Computed values

[rev-vdW-DF2//r2SCAN+rVV10] CuCl(110), reaction Cu* + Cl* + dmpe(g) → Cu vacancy + CuCl(dmpe)(g) (dmpe = 1,2-bis(dimethylphosphino)ethane) at a top Cu atom (originally bonded to 3 Cl), 1.60 nm² cell (remark: not checked against measurements; the whole slab distorted, so it may not be the real surface): ΔE_overall per atom removed = -0.10 eV
[a mean-field microkinetic model on optB88-vdW//rev-vdW-DF2 (worse than guessing on published processes)] thermal ALD MoSi2 from MoCl5 + Si3H8 (in that order) on Mo/Si-terminated tetragonal MoSi2(110), doses: 10 Pa for 2 s then 100 Pa for 10 s, with 5 s purges (remark: this model missed its lab check; some by-products' volatility is assumed; a dose's limit may be the assumed depth at some temperatures): low-temperature edge of the ALD window for temperatures scanned from 50 to 400 °C = 325 °C, upper edge of the ALD window within the scanned range of 50 to 400 °C = 400 °C
[r2SCAN] amorphous In-Ga-Zn-O (In:Ga:Zn = 1:4:1), In atom (bonded to 5 O; 3.37 Å from the defect) at interstitial H (charge -1; as H on metal; nearest metals In at 1.9 Å, Ga at 1.9 Å, Zn at 2.6 Å, Ga at 2.8 Å and Zn at 3.1 Å) (remark: not checked against measurements; a learned potential made the glass; usually not the lowest form at this charge; includes a lasting rearrangement of the glass; without the cell's charged background, about 0.2 eV higher per unit of positive charge; with the core hole its sign may differ): initial-state In 1s core-level binding energy shift relative to the In average in the defect-free film = -0.25 eV, initial-state In 1s core-level shift (CLS) from the same atom's binding energy in the pristine structure = 0.08 eV
[PBEsol ΔSCF on r2SCAN+rVV10 geometries] clean C54-TiSi2(001), C atom (bonded to 3 H and N; C-N 1.47 Å; one of 3 alike) of intact adsorbed W(NtBu)2(NMe2)2, adsorption density 0.64 nm⁻² (remark: its lab check passed, but had no case like this; the thin slab distorts; the surface is metastable, as it has a lower form; partly dissociated, with a bond stretched by over 18%; a bond of the surface opens): E_B(C 1s) (E_F = 0, calibrated to one experimental line) = 285.15 eV
[r2SCAN+rVV10] bare InSb(110), reaction H2S(g) → SH* + H* (dissociative adsorption; SH goes to the In atom and H to the Sb atom) at two bonded surface atoms (bare In and bare Sb), A = 1.80 nm² per surface cell: transition-state interatomic distance of the S–In bond made in the reaction = 2.58 angstrom, transition-state interatomic distance of the H–Sb bond made in the reaction = 1.93 angstrom, transition-state interatomic distance of the S–H bond broken in the reaction = 1.90 angstrom, lower bound on the imaginary frequency of the transition state = 601 cm-1
[rev-vdW-DF2] (101)-oriented alpha-cristobalite SiO2 with 4.9 Q3 Si-OH surface sites per nm², band of the O-H stretch of hydrogen-bonded OH bonded to Si (one mode per cell) at the reacting site before the step B-O-H* + Hf(NMe2)4 → B-O-Hf(NMe2)3* + HNMe2 (earlier: BCl3 binds at O-H and loses Cl as HCl, then H2O replaces the grafted group's Cl with OH, releasing HCl (twice)), in-plane cell area of 1.6 nm² (remark: such values missed their lab check in r2SCAN+rVV10): harmonic frequency = 3467 cm-1
[HISS] an N vacancy with added F near the interface of Al2O3 on GaN(0001), 4.1 Å into the GaN from interface 1, the Ga face, (0001), of GaN against Al2O3 (remark: one site in one model; not checked against measurements): passivation energy referenced to molecular F2 (negative = exothermic, E_F at mid-gap of GaN) = -4.69 eV, ΔE_pass for HF → 1/2 H2 passivation (exothermic < 0), E_F at midgap of GaN = -1.65 eV
[r2SCAN+rVV10 with HSE06 band edges] Bi3SbTe6 in R-3m, B_i, ordered structure, atoms exchanged with the bulk elements (remark: a lower state may be missing; not checked against measurements): defect formation energy with E_F halfway between the VBM and CBM = 2.14 eV, most stable charge state with the Fermi level at midgap = 1 e
[optB88-vdW//rev-vdW-DF2] reaction Ru(cyclo[CCHCHCHCHCH])(chd)* → Ru(chd)* + cyclo[CCHCHCHCHCH]* on Ru(0001) precovered with 7.5 CO per nm², 1.59 nm² cell, chd: 1,3-cyclohexadiene (remark: the same calculation in rev-vdW-DF2 missed its lab check on clean surfaces' barriers; an adsorbate's ring lies on the surface, and has nearly left its metal): activation energy from the adsorbed reactant = 0.63 eV
[rev-vdW-DF2] unpassivated tetragonal W2N(001) slab with the β-Mo2N structure, ordered monolayer of the thiol C12H26S (R-SH → RS* + ½ H2, R = dodecyl), coverage 3.64 molecules nm⁻², 2 per surface cell: gauche defect count of the molecular tails = 0 per cell, average number of bonds to the surface = 3 per molecule, mean bond length between adsorbate S and surface W = 2.72 angstrom
[B3LYP-D4/C-PCM] second intermediate in the aqueous cleavage of the Si-N bond of Si(NH2)3-NHBH2 (a cluster model of SiBN) by water (helped by H3PO4), 3 further explicit waters, etchant at 1 mol/L, associative path; at this point: adduct: Si–N(leaving group) distance = 1.762 angstrom, new Si–O bond length = 1.652 angstrom, angle between the newly formed bond and the leaving-group bond = 117 °
[HSE06 on r2SCAN geometries] indium gallium oxide (amorphous, 2 In per 1 Ga), In atom (bonded to 5 O; 2.98 Å from the defect) at an O vacancy holding two H (charge +2; as one H on metal and a hydroxyl; the missing O was bonded to 1 In and 2 Ga; nearest metals Ga at 2.0 Å, Ga at 2.1 Å, In at 2.4 Å, In at 3.0 Å and Ga at 3.7 Å) (remark: such values missed their lab check, which had only other elements; a learned potential made the glass): quadrupole coupling constant C_Q of ¹¹⁵In = -272 MHz